Computed values

compound	symmetry	theory	total magnetic moment per atom [μB/atom]
tetragonal Ba₄SrH₄(CN₂)₃	P4/mbm	HSEsol	0.00